DFT results

crystal & system & functional & remark & result \\
\hline
SiCl$_{2}$F(ads) → SiCl$_{2}$(ads) + F(ads) on CoSi(100) with mixed Co/Si termination & - & optB88-vdW//rev-vdW-DF2 & not checked against measurements & reaction energy with each species adsorbed separately 0.57 eV \\
m-ZrO$_{2}$(-111) hydroxylated with 4.5 bridging OH nm⁻² & reaction O-H* + HfCpCl3 → O-Hf(C5H5)Cl2* + HCl (HfCpCl3 = trichloro(cyclopentadienyl)hafnium), slab cell with a surface area of 1.33 nm² & ωB97M-V//r2SCAN+rVV10 & not checked against measurements & overall energy change of reaction from isolated reactants to isolated products -1.85 eV \\
the reaction cyclo[CCH2CHCHCHCHCH2CH]* → cyclo[CCH2CHCHCHCHCHCH]* + H* on Al-terminated θ-CuAl2(001) & - & RPBE//rev-vdW-DF2 & not checked against measurements & reaction energy with each species adsorbed separately 0.47 eV \\
elementary step Ti(cyclo-CCHCHCHCHCH)(C$_{6}$H$_{6}$)* → Ti(C$_{6}$H$_{6}$)* + cyclo-CCHCHCHCHCH* on TiN(100) (N/Ti-terminated) & - & RPBE//rev-vdW-DF2 & this method puts whole depositions too far uphill & reaction energy with each species adsorbed separately 0.44 eV \\
clean Ru(0001) & reaction Al(iBu)3 → AlC4H9* + C4H9* + C4H9* (in which further bonds part too; Al(iBu)3 = triisobutylaluminium), slab cell with a surface area of 1.57 nm² & r2SCAN+rVV10 & not checked against measurements; other bonds change too & reaction energy from the separated reactants to the adsorbed products, with the surface annealed -4.05 eV \\
the reaction MoO2Cl2* + SiH3* → MoO2Cl* + SiH3Cl* on Si-terminated Mo5Si3(110) & - & rev-vdW-DF2 & this method puts whole depositions too far uphill & reaction energy with each species adsorbed separately 0.08 eV \\
a-HfSiO$_{4}$ & reaction Hf-O + NH3 → Hf-NH2 + H-O of one molecule with one Hf-O bond, one representative bond of length 2.11 Å between the attacked Hf (bound to 6 O) and the departing O (bound to 1 Si and 2 Hf, at 92° and 135° to the bond) & r2SCAN+rVV10 & this method missed its lab check on reaction energies; a learned potential made the glass; other bonds change too; the search is unsure in glasses with a metal; the attacked bond doesn't fully break & reaction energy relative to the gas-phase molecule and the pristine glass (negative = exothermic) 1.27 eV \\
H-terminated Si(111) (one H per surface Si atom) & etch step (*Si)GeH2(OH) → *SiH + GeH(OH)(g) (GeH(OH) leaving), 1.15 nm² slab model & HSE06-D3(BJ)//r2SCAN+rVV10 with a ωB97M-V cluster correction & not checked against measurements & reaction energy (to the adsorbed products, before desorption) 1.00 eV \\
otherwise clean Si(001)-2×1, with its top layer of Ge & reaction GeH2* → GeH* + H* (decomposition of an adsorbed fragment; the group's H moves to a surface Ge atom that is two bonds from its site) bridging the two atoms of one dimer (Ge and Ge), 2.36 nm² cell & rev-vdW-DF2//r2SCAN+rVV10 & not checked against measurements; a state with two lone dangling bonds may have a lower, spin-polarized form & reaction energy (ΔE$_{rxn}$) -0.05 eV \\
dissociation of adsorbed Al(C$_{2}$H$_{5}$)$_{2}$ into adsorbed Al(C$_{2}$H$_{5}$) and C$_{2}$H$_{5}$ on the Al-terminated Al$_{3}$Ta(110) surface & - & RPBE//rev-vdW-DF2 & this method puts whole depositions too far uphill & reaction energy with each species adsorbed separately 0.13 eV \\
CH$_{2}$CHC(ads) → CHCHC(ads) + H(ads) on Si-terminated TaSi$_{2}$(10-12) & - & r2SCAN+rVV10//rev-vdW-DF2 & not checked against measurements; the surface itself rearranges & reaction energy with each species adsorbed separately -0.39 eV \\
SiOCH, modeled as methylated amorphous SiO$_{2}$ with 2.8 Si-CH$_{3}$ and 1.4 OH per nm² & reaction O-H* + HBpin → O-B(pin)* + H2 (HBpin = pinacolborane), slab cell with a surface area of 1.45 nm² & rev-vdW-DF2//r2SCAN+rVV10 & not checked against measurements; one patch of a glass that a learned potential made; the slab may have a lower form & final-state energy with products adsorbed, relative to reactants at infinite separation -1.26 eV; overall energy change of reaction from isolated reactants to isolated products -1.17 eV; energy cost of desorbing the volatile by-product 0.09 eV \\
elementary step CH$_{3}$N(CH)CHCN(CH$_{3}$)CH$_{3}$* + O* → CH$_{3}$N(CH)CHCN(CH$_{2}$)CH$_{3}$* + OH* on Co(0001) & - & optB88-vdW//rev-vdW-DF2 & not checked against measurements & reaction energy with each species adsorbed separately 0.32 eV \\
amorphous Al2O3 with 7.2 OH per nm² & reaction Mo(cht)(CO)3 → Mo(cht)(CO)2* + CO (Mo(cht)(CO)3 = tricarbonyl(cycloheptatriene)molybdenum) at a full inhibitor layer of (dimethylamino)trimethylsilane (bound by SiMe3(NMe2) + H* → SiC3H9* + C2H7N; 2.7 per nm²), less one molecule per cell,, 1.11 nm² cell & rev-vdW-DF2//r2SCAN+rVV10 & not checked against measurements; one patch of a glass that a learned potential made; the slab has a lower form & final-state energy with products adsorbed, relative to reactants at infinite separation 0.11 eV; overall energy change of reaction from isolated reactants to isolated products 0.39 eV \\
hydroxylated monoclinic HfO$_{2}$(-111) with 2.3 terminal and 2.3 bridging OH/nm² & reaction O-H* + (O)2Hf(C5H5)(NMe2)* → (O)3Hf(C5H5)* + HNMe2 (later ligand exchange; following O-H* + HfCp(NMe2)3 → O-Hf(C5H5)(NMe2)2* + HNMe2 and then O-H* + O-Hf(C5H5)(NMe2)2* → (O)2Hf(C5H5)(NMe2)* + HNMe2; the grafted Hf is bonded to three O of the surface), lateral cell area of 1.31 nm² & rev-vdW-DF2//r2SCAN+rVV10 & not checked against measurements & ΔE$_{rxn}$ (separated products) 1.24 eV; reaction energy ΔE before by-product desorption, products adsorbed 0.03 eV; energy needed to release the adsorbed product into the gas phase 1.21 eV \\
reaction C$_{2}$H$_{6}$(a) → C$_{2}$H$_{5}$(a) + H(a) on RhSi(011) in the MnP structure with Si termination (axes b < a < c) & - & optB88-vdW//rev-vdW-DF2 & not checked against measurements & reaction energy with each species adsorbed separately -0.32 eV \\
elementary step CH$_{3}$C(C)CH$_{2}$* + O* → CH$_{3}$C(C)CH* + OH* on Mo(110) & - & r2SCAN+rVV10//rev-vdW-DF2 & not checked against measurements & reaction energy with each species adsorbed separately 0.54 eV \\
CH$_{2}$NH* → CHNH* + H* on the Si/Ti-terminated C54-TiSi$_{2}$(131) surface (lattice parameters a < b < c) & - & r2SCAN+rVV10//rev-vdW-DF2 & not checked against measurements & reaction energy with each species adsorbed separately 0.18 eV \\
a-Si$_{3}$N$_{4}$ with 4.3 NH$_{2}$/nm² and 4.3 NH/nm² & reaction N-H* + Mo(cht)(CO)3 → N-Mo(CO)3(cht·H)* (Mo(cht)(CO)3 = tricarbonyl(cycloheptatriene)molybdenum), slab cell with a surface area of 1.16 nm² & r2SCAN+rVV10 & not checked against measurements; its edge-sharing tetrahedra may be unusually reactive; one patch of a glass that a learned potential made; the slab has a lower form & final-state energy with products adsorbed, relative to reactants at infinite separation 0.34 eV \\
dissociation of adsorbed N$_{2}$ into 2 adsorbed N atoms on Rh(111) at a F precoverage of 11.9 nm⁻² & lateral cell area: 1.01 nm² & RPBE//rev-vdW-DF2 & not checked against measurements & reaction energy with each species adsorbed separately 1.59 eV \\
reaction Ir(EtCp)* + O* → Ir(cyclo[C(CHCH3)CHCHCHCH])* + OH* on Ir(211) & - & r2SCAN+rVV10//rev-vdW-DF2 & this method puts whole depositions too far uphill & reaction energy with each species adsorbed separately -0.72 eV \\
a-MgAl$_{2}$O$_{4}$ & reaction Mg-O + H2O → Mg-OH + H-O of one molecule with one Mg-O bond, at a representative 2.05 Å Mg–O bond, with the attacked Mg coordinated by 5 O, and the leaving O by 3 Al and 1 Mg at 96°, 111° and 114° to that bond & r2SCAN on r2SCAN+rVV10 geometries & the same calculation in r2SCAN+rVV10 missed its lab check on reaction energies; a learned potential made the glass; other bonds change too; the search is unsure in glasses with a metal; the attacked bond doesn't fully break & reaction energy relative to the gas-phase molecule and the pristine glass (negative = exothermic) 0.84 eV \\
SiHCl$_{2}$(ads) → SiHCl(ads) + Cl(ads) on Si-terminated Mo$_{3}$Si(110) & - & r2SCAN+rVV10//rev-vdW-DF2 & not checked against measurements & reaction energy with each species adsorbed separately -0.05 eV \\
clean Ta(110) & reaction BuSH → SBu* + H* (by S-H scission; BuSH = butanethiol), slab cell with a surface area of 1.23 nm² & RPBE//r2SCAN+rVV10 & not checked against measurements & reaction energy from the separated reactants to the adsorbed products, with the surface annealed -3.05 eV \\